Crystal & System & Method & Density of states within about 0.2 eV of the Fermi energy [states/eV per atom] \\
\hline
B31 NiSi & (001) face, 13.8 Å film & PBE & 0.386 \\